First-principles data

With rev-vdW-DF2, we obtain for O2* → 2 O* on dmbd-precovered Ru(10-15) (1.2 dmbd nm⁻²) (1.69 nm² cell, dmbd: 2,3-dimethylbutadiene) a O-O distance in the transition state (breaking bond) of 1.54 Å, a magnitude of the transition state's imaginary frequency (rigid slab) of 408 cm-1, a net Bader charge on the adsorbate in the transition state of -0.91 e and a zero-point correction to the forward barrier of -0.03 eV.